Calculated properties

Formula & Space group & Theory & Theoretical Eg [eV] & lab value \\
\hline
Cd2GeON2 & Cc & r2SCAN & 0.7 & - \\
zirconium niobium oxide (Zr3NbO) & Pm-3m & r2SCAN & 0.0 & - \\
calcium rhodium oxide (CaRh2O4) & Pnma & HSE06 & 2.8 & - \\
ScAlO3 & P63/mmc & r2SCAN & 4.6 & - \\
BiGaGe10O24 & Cmm2 & HSE06 & 2.0 & - \\
BaCuSi2BS7 & P31 & HSE06 & 2.0 & - \\
magnesium hafnium indium boride (MgHf2InB4) & Pmm2 & r2SCAN & 0.0 & - \\
Ti3WB4 & Pmmm & r2SCAN & 0.0 & - \\
scandium oxide (Sc2O3) & R-3c & GW (G₀W₀@r²SCAN) & 6.8 & Sc2O3 (Ia-3): band gap 5.7 eV \\
NaSi2N3 & P61 & HSE06 & 4.8 & - \\
InGaTeO6 & P42nm & HSE06 & 2.7 & - \\
strontium scandium oxide (Sr3Sc2O6) & I4/mmm & evGW0 & 5.0 & - \\
zinc-blende CoN & - & r2SCAN & 0.0 & - \\
PbTi3O7 & P21/m & an optimally tuned hybrid with spin-orbit coupling & 3.5 & - \\
ZnIn2SnN4 & Pmn21 & r2SCAN & 0.3 & - \\
D023 HfAl3 & I4/mmm & revTPSS & 0.0 & band gap 0 eV (metallic, no gap) \\